Ni$_{5}$Pt$_{2}$ (C2/m)
functional: PBEsol+DMFT
maximum long-time d-shell magnetic moment in the paramagnetic phase: 0.329 Bohr magnetons
instantaneous d-shell moment (maximum over sites): 1.055 Bohr magnetons
m*/m$_{band}$: 1.927

CoCsS$_{2}$ (Immm), Cl replacing S (site 1 of 2), 1 in 16
functional: PBEsol+DMFT
maximum long-time d-shell magnetic moment in the paramagnetic phase: 1.546 Bohr magnetons
instantaneous d-shell moment (maximum over sites): 1.919 Bohr magnetons

TiPd3Zn4 (P4/mmm)
functional: PBEsol+DMFT
maximum long-time d-shell magnetic moment in the paramagnetic phase: 0.550 Bohr magnetons
instantaneous d-shell moment (maximum over sites): 1.820 Bohr magnetons
m*/m$_{band}$: 1.286

AuNi$_{5}$Te$_{8}$ (I$\bar{4}$m2)
functional: PBEsol+DMFT
maximum long-time d-shell magnetic moment in the paramagnetic phase: 0.102 Bohr magnetons
instantaneous d-shell moment (maximum over sites): 1.016 Bohr magnetons

PdPS (P213)
functional: PBEsol+DMFT
maximum long-time d-shell magnetic moment in the paramagnetic phase: 0.048 Bohr magnetons
instantaneous d-shell moment (maximum over sites): 0.896 Bohr magnetons
m*/m$_{band}$: 1.046

CrMnIrSi, (110) film, about 8 Å thick
functional: PBEsol+DMFT
maximum long-time d-shell magnetic moment in the paramagnetic phase: 3.561 Bohr magnetons
instantaneous d-shell moment (maximum over sites): 3.723 Bohr magnetons

Fe$_{2}$Ni (Pnma)
functional: PBEsol+DMFT
maximum long-time d-shell magnetic moment in the paramagnetic phase: 1.936 Bohr magnetons
instantaneous d-shell moment (maximum over sites): 2.445 Bohr magnetons

CoPd$_{8}$ (I4/mmm)
functional: PBEsol+DMFT
maximum long-time d-shell magnetic moment in the paramagnetic phase: 1.930 Bohr magnetons
instantaneous d-shell moment (maximum over sites): 2.021 Bohr magnetons

VGaO2, (11-20) film, about 8 Å thick (on the ordered crystal's own axes)
functional: PBEsol+DMFT
maximum long-time d-shell magnetic moment in the paramagnetic phase: 0.524 Bohr magnetons
instantaneous d-shell moment (maximum over sites): 1.730 Bohr magnetons
m*/m$_{band}$: 1.566

Pt2Ni3Sn4 (P3m1)
functional: PBEsol+DMFT
maximum long-time d-shell magnetic moment in the paramagnetic phase: 0.063 Bohr magnetons
instantaneous d-shell moment (maximum over sites): 0.983 Bohr magnetons

Fe$_{5}$MnPdPt (Amm2)
functional: PBEsol+DMFT
maximum long-time d-shell magnetic moment in the paramagnetic phase: 3.699 Bohr magnetons
instantaneous d-shell moment (maximum over sites): 3.832 Bohr magnetons

epsilon-Co$_{3}$N, B replacing N, 1 in 6
functional: PBEsol+DMFT
maximum long-time d-shell magnetic moment in the paramagnetic phase: 0.646 Bohr magnetons
instantaneous d-shell moment (maximum over sites): 1.579 Bohr magnetons

orthorhombic LaO$_{3}$Ti (Pnma), Bi replacing Ti, 1 in 8
functional: PBEsol+DMFT
maximum long-time d-shell magnetic moment in the paramagnetic phase: 0.697 Bohr magnetons
instantaneous d-shell moment (maximum over sites): 1.369 Bohr magnetons

MnTiVW (110) (F$\bar{4}$3m), 4.2 Å film
functional: PBEsol+DMFT
maximum long-time d-shell magnetic moment in the paramagnetic phase: 0.704 Bohr magnetons
instantaneous d-shell moment (maximum over sites): 2.047 Bohr magnetons
m*/m$_{band}$: 1.454

Fe$_{4}$Rh$_{5}$Zn (P4/mmm)
functional: PBEsol+DMFT
maximum long-time d-shell magnetic moment in the paramagnetic phase: 2.865 Bohr magnetons
instantaneous d-shell moment (maximum over sites): 3.019 Bohr magnetons

MgMoZr$_{2}$ (110) (P4/mmm), 4.8 Å film
functional: PBEsol+DMFT
maximum long-time d-shell magnetic moment in the paramagnetic phase: 0.200 Bohr magnetons
instantaneous d-shell moment (maximum over sites): 1.783 Bohr magnetons
m*/m$_{band}$: 1.072

Al$_{2}$BFe$_{6}$ (P$\bar{6}$2m), neutral Fe-on-Al antisite, 27-atom cell
functional: PBEsol+DMFT
maximum long-time d-shell magnetic moment in the paramagnetic phase: 1.618 Bohr magnetons
instantaneous d-shell moment (maximum over sites): 2.204 Bohr magnetons

MgMnP (P4/nmm), Ag replacing Mg, 1 in 8
functional: PBEsol+DMFT
maximum long-time d-shell magnetic moment in the paramagnetic phase: 2.414 Bohr magnetons
instantaneous d-shell moment (maximum over sites): 2.869 Bohr magnetons

Br$_{2}$Ca$_{3}$Cu$_{2}$O$_{4}$ (I4/mmm), freestanding sheet, 2 layers
functional: PBEsol+DMFT
maximum long-time d-shell magnetic moment in the paramagnetic phase: 0.440 Bohr magnetons
instantaneous d-shell moment (maximum over sites): 0.910 Bohr magnetons
m*/m$_{band}$: 3.083

Al$_{5}$Co$_{6}$Ge (Cmmm)
functional: PBEsol+DMFT
maximum long-time d-shell magnetic moment in the paramagnetic phase: 0.242 Bohr magnetons
instantaneous d-shell moment (maximum over sites): 1.335 Bohr magnetons

Ni$_{2}$Pt, slab model of the (010) surface, about 11 Å thick, with Fe for the outermost Ni
functional: PBEsol+DMFT
maximum long-time d-shell magnetic moment in the paramagnetic phase: 2.869 Bohr magnetons
instantaneous d-shell moment (maximum over sites): 2.999 Bohr magnetons

ε-CFe$_{3}$, neutral C vacancy, 24-atom cell
functional: PBEsol+DMFT
maximum long-time d-shell magnetic moment in the paramagnetic phase: 1.855 Bohr magnetons
instantaneous d-shell moment (maximum over sites): 2.422 Bohr magnetons

GeMn$_{2}$ (I4/mmm), Fe replacing Mn (12-fold site), 25% Fe
functional: PBEsol+DMFT
maximum long-time d-shell magnetic moment in the paramagnetic phase: 2.317 Bohr magnetons
instantaneous d-shell moment (maximum over sites): 2.856 Bohr magnetons

L12 CrPt$_{3}$ (Pm$\bar{3}$m), Co replacing Cr, 1 in 8
functional: PBEsol+DMFT
maximum long-time d-shell magnetic moment in the paramagnetic phase: 3.521 Bohr magnetons
instantaneous d-shell moment (maximum over sites): 3.764 Bohr magnetons

FeIO$_{6}$Sr (P312), S replacing I, 1 in 6
functional: PBEsol+DMFT
remark: not the ground state
maximum long-time d-shell magnetic moment in the paramagnetic phase: 4.695 Bohr magnetons
instantaneous d-shell moment (maximum over sites): 4.723 Bohr magnetons

Pt3Si (C2/m), Fe substituting for Pt (site 1 of 3), 4.17% Fe
functional: PBEsol+DMFT
maximum long-time d-shell magnetic moment in the paramagnetic phase: 1.958 Bohr magnetons
instantaneous d-shell moment (maximum over sites): 2.374 Bohr magnetons

Fe$_{6}$Ge$_{4}$Mg (10$\bar{1}$1) (R$\bar{3}$m), 12.6 Å film
functional: PBEsol+DMFT
maximum long-time d-shell magnetic moment in the paramagnetic phase: 1.755 Bohr magnetons
instantaneous d-shell moment (maximum over sites): 2.277 Bohr magnetons

AlCrF$_{6}$ (P$\bar{3}$1c), In replacing Al, 1 in 6
functional: PBEsol+DMFT
maximum long-time d-shell magnetic moment in the paramagnetic phase: 2.946 Bohr magnetons
instantaneous d-shell moment (maximum over sites): 3.027 Bohr magnetons

CuMoO$_{4}$-III, Ti replacing Cu, 1 in 4
functional: PBEsol+DMFT
remark: not the ground state
maximum long-time d-shell magnetic moment in the paramagnetic phase: 0.865 Bohr magnetons
instantaneous d-shell moment (maximum over sites): 1.647 Bohr magnetons

MgCoNi2N (P2/m), C substituting for N, 1 in 6
functional: PBEsol+DMFT
maximum long-time d-shell magnetic moment in the paramagnetic phase: 0.825 Bohr magnetons
instantaneous d-shell moment (maximum over sites): 1.533 Bohr magnetons

Fe7Ni (P4/mmm), Co substituting for Ni, 1 in 4
functional: PBEsol+DMFT
maximum long-time d-shell magnetic moment in the paramagnetic phase: 0.917 Bohr magnetons
instantaneous d-shell moment (maximum over sites): 2.020 Bohr magnetons

ZrCoSi (P21/m), (010) surface, 5.7 Å film
functional: PBEsol+DMFT
maximum long-time d-shell magnetic moment in the paramagnetic phase: 0.433 Bohr magnetons
instantaneous d-shell moment (maximum over sites): 1.472 Bohr magnetons
m*/m$_{band}$: 1.294